formula	space group	system	experimental value	functional	remark	result
vanadyl difluoride	Pnn2	N_O, 1 out of 8	-	HSE06	-	calculated gap between filled and empty levels 3.290 eV; net spin moment of the cell 7 μB; largest spin moment on one atom 0.808 μB
ZrNiSi	P4/nmm	(001) surface, 6.3 Å film	-	TM	-	calculated band gap 0.00 eV
BeZn2S3	Imm2	(010) surface, 16.5 Å film	-	r2SCAN+D3(BJ)-ATM	-	electron affinity 2.94 eV
MgScTiS4	Imma	V_Mg^{0}, 28 atoms/cell	-	PBEsol+DMFT	-	largest lasting moment of a d shell in the paramagnet 0.430 μB
Y4RuCu2Zn	R-3m	(11-20) surface, thickness t = 9.7 Å	-	HSE06	-	calculated band gap 0.00 eV
BeZnGe2As4	I-42m	-	-	r2SCAN	-	lattice constant a 5.536 Å; lattice constant c 10.99 Å; density 5.121 g/cm³; mean distance to the nearest neighbour 2.321 Å; shortest distance between two atoms 2.248 Å
Sc4Pd2CuIn	R-3m	(10-10) surface, thickness t = 5.4 Å	-	PBEsol	-	work function 3.49 eV
PtNi2Cu5	Pbam	-	-	LDA	-	density of states within about 0.4 eV of the Fermi level 0.829 states/eV per atom
Zr2FeSi2	P4/mbm	(100) surface, 9.2 Å film	-	BEEF-vdW	-	calculated band gap 0.00 eV
copper zinc silicon sulfide	Pmn21	-	band gap = 3.04 eV (orthorhombic, wurtzite-derived)	HSE06	-	calculated band gap 2.71 eV
Ag2CuZn3	Cmmm	(0 1 0) surface, thickness t = 12.6 Å	-	PBEsol	-	density of states within about 0.2 eV of the Fermi level 0.278 states/eV per atom
Sr2Ru3O8	C2/m	V_Ru^{0} (site 1 of 2), 26-site supercell, all Δμ = 0 relative to the elemental phases	-	r2SCAN+rVV10	doubtful: it includes the strain energy of another functional's geometry	formation energy 3.39 eV
NbMo2Pt	P42/mmc	neutral Nb vacancy, 32-atom cell, from the pure elements	-	r2SCAN	-	formation energy 2.11 eV
TiTaMo4	Cmmm	V_Ti^{0}, 36 atoms/cell	-	r2SCAN	-	density of states within about 0.4 eV of the Fermi level 0.716 states/eV per atom
BaNiCu2	R3m	neutral Cu-on-Ni antisite, 32-atom cell	-	r2SCAN	-	density of states within about 0.4 eV of the Fermi level 0.554 states/eV per atom
ditantalum silicide	I4/mcm	Mg_Si, 1 out of 8	-	r2SCAN-L	-	density of states within about 0.4 eV of the Fermi level 0.601 states/eV per atom